Calculated properties

According to r2SCAN and r2SCAN+rVV10, Rb2PdTe2 (Immm, no. 71) has a highest polar longitudinal optical phonon frequency of 202 cm^-1.